DFT results

Si4Ge3C [P3m1] by AM05 → mean density of states in a window of roughly ±0.4 eV centred on EF 0.122 states/eV per atom
FeScInS4 [Imma] by MS2 → mean density of states in a window of roughly ±0.4 eV centred on EF 0.359 states/eV per atom, spin polarization near the Fermi level -98.78 %, largest on-site spin moment 3.393 μ_B
TiNbSi4 [F222], zinc atom occupying a silicon lattice site (Zn_Si) (14-fold site), 25% Zn doping by r2SCAN meta-GGA → mean density of states in a window of roughly ±0.4 eV centred on EF 0.500 states/eV per atom
Hf4CN3 [Cmmm], neutral hafnium monovacancy (V_Hf) (next to 2 C and 4 N), 32-site supercell by DFT (PBE) → mean density of states in a window of roughly ±0.4 eV centred on EF 0.219 states/eV per atom